When wurtzite MgSe (P6$_3$mc, #186) (+2% biaxial strain in the (0001) plane, other dimensions held) is calculated with DFT (LDA), the energy relative to the unstrained structure is 7.264 meV per atom and the mean in-plane stress σ$_∥$ (positive = tensile) is 2.133 GPa.
We ran MACE-MPA-0 (machine-learned potential) on MnCo (Pm-3m) (+2.4% biaxial strain in the (110) plane) and found that its energy relative to the unstrained structure is 15.02 meV per atom and its mean in-plane stress σ$_∥$ (positive = tensile) is 7.986 GPa.
When Al$_4$P$_2$AsSb (Amm2, #38) (+1.5% biaxial strain in the (001) plane) is calculated with rSCAN, the energy relative to the unstrained structure is 3.726 meV per atom and the mean in-plane stress σ$_∥$ (positive = tensile) is 1.717 GPa.
When AlB$_2$PAs$_2$ (Imm2, #44) (-1% uniaxial strain along [010]) is calculated with PET-OMat-S (machine-learned potential), the energy relative to the unstrained structure is 1.099 meV per atom and the uniaxial stress (tension positive) is -2.158 GPa.
We ran DFT (r2SCAN) on Ba2CaZn3O3S3 (R3) (-4.5% biaxial strain in the (0001) plane) and found that its energy relative to the unstrained structure is 34.95 meV per atom and its mean in-plane stress σ$_∥$ (positive = tensile) is -6.548 GPa.
We ran PET-MAD-S 1.6 (machine-learned potential) on BiCuOTe (P4/nmm, #129) (+1.5% uniaxial strain along [100], other dimensions held) and found that its energy relative to the unstrained structure is 1.751 meV per atom and its uniaxial stress (tension positive) is 1.842 GPa.
We ran MACE-MPA-0+D3(BJ) (machine-learned potential) on Al$_2$GaInP$_4$ (Cm, #8) (-4.5% biaxial strain in the (001) plane, other dimensions held) and found that its energy relative to the unstrained structure is 59.88 meV per atom and its mean in-plane stress σ$_∥$ (positive = tensile) is -10.65 GPa.
When In6PSb5 (C222) (+2.25% shear strain between [100] and [010]) is calculated with DFT (r2SCAN), the energy relative to the unstrained structure is 1.637 meV per atom and the shear stress is 0.693 GPa.